Computed values

4H-carborundum (P63mc, #186), C-vacancy pair (C_Si–V_Si), 4H polytype, charge -1, spin 3/2, on the hexagonal site of Si and the quasi-cubic site of Si, about Cs symmetry, nucleus: C with 1 C at 1.69 Å and 3 Si at 1.93 to 1.94 Å, 2.73 Å from the atom with the most spin; HSE06; ¹³C isotropic hyperfine parameter a_iso 12.3 MHz; ¹³C anisotropic hyperfine parameter b (A∥ = a + 2b) -0.80 MHz; spin density integrated over the atom's Voronoi cell 0.067 electrons; PAW-sphere s spin population of the atom 0.006 electrons; p-projected spin magnetization within the atom's PAW sphere 0.039 electrons